r2SCAN+rVV10 gives the reaction Si-H* + Ti(C5Me5)(OMe)3 → Si-Ti(C5Me5)(OMe)2* + MeOH (ligand exchange on a hydrogen-ended surface) on H-terminated Si(100)-(2×1) with one H per dimer atom (periodic cell with a 1.18 nm² cross section) (remark: the saddle may be that of another motion) a change in the cell's outward dipole (at the transition state, from the surface before the step) of 0.94 e Å, a Hirshfeld charge of the reacting Si atom (at the transition state) of -0.09 e, a Hirshfeld charge of the reacting H atom (at the transition state) of 0.08 e, a Hirshfeld charge of the reacting Ti atom (at the transition state) of 0.86 e and a Hirshfeld charge of the reacting O atom (at the transition state) of -0.19 e.

r2SCAN+rVV10 gives the etch step (*Ge)(*GeH)2GeBr + HBr(g) → (*Ge)(*GeH)GeBr2 + *GeH2 (HBr breaking the Ge-Ge chain bond) on H-terminated Ge(110) (one H per surface Ge atom) (periodic slab with a lateral area of 1.36 nm²) a change in the cell's outward dipole (after the step, with any gaseous product gone, from the surface before the step) of -0.16 e Å.

r2SCAN+rVV10 predicts that the etch step (*O)SiF3 + HCl(g) → *OH + SiClF3(g) (HCl breaking the last Si-O back bond; once the site has reacted with 3 HF) on bare α-quartz SiO2(0001) closed by siloxane bridges (periodic slab with a lateral area of 1.44 nm²) has a change in the cell's outward dipole (at the transition state, from the surface before the step) of -0.36 e Å and a change in the cell's outward dipole (after the step, with any gaseous product gone, from the surface before the step) of 0.17 e Å.